protolytic elimination of HCl from RuHCl3 + H2 to form RuH2Cl2 in the gas phase by ωB97X-D3(BJ) (remark: a ground state's spin is unsure) -> first reactant's reacting Ru–Cl bond length 2.16 Å, MBO(Ru–Cl) for the reacting bond in the first reactant 1.07, first reactant's Hirshfeld charge on ruthenium 0.44 e